Simulation summary

Task: estimate the DFT (r2SCAN) result for an O atom (bonded to 3 Ga and 1 Zn; 3.10 Å from the defect) at an O vacancy holding two H (charge 0; as two H on metals; the missing O was bonded to 2 In, 1 Ga and 1 Zn; nearest metals Ga at 2.1 Å, In at 2.2 Å, Zn at 2.3 Å, In at 2.5 Å and Zn at 3.2 Å) in amorphous InGaZnO4 (a-InGaZnO4) (remark: not checked against measurements; a learned potential made the glass; with the core hole its sign may differ).
Answer: initial-state O 1s binding energy relative to the average for oxygen in the defect-free film 0.26 eV and change in the atom's initial-state O 1s binding energy on introducing the defect 0.05 eV